Computed values

compound	symmetry	system	theory	remark	electron work function [eV]
Al₂NiTi(100) slab	I4/mmm, No. 139	6.5 Å film	DFT-LDA	doubtful	4.34
SnSrP	-	(001)-oriented film, about 9 Å thick (on the ordered crystal's own axes)	HSEsol	doubtful: this k-mesh is coarse for a metal	4.65
WGeSi(110) slab	I4mm, No. 107	4.6 Å film	DFT (PBEsol)	-	4.56
FeSi-type RuSi(001) slab	-	9.4 Å film	DFT (PBE)	-	4.50
Pt₂FeMo(110) slab	P4/mmm, No. 123	7.7 Å film	DFT (PBE)	-	4.52
TlNi₂S₂(101) slab	I4/mmm, No. 139	7.1 Å film	r2SCAN meta-GGA	-	4.80
MoGeSi(001) slab	Cmcm, No. 63	4.6 Å film	DFT (PBE)	-	4.29
CoNiSi2	P21	(001) surface, 8.9 Å film	r2SCAN meta-GGA	-	4.75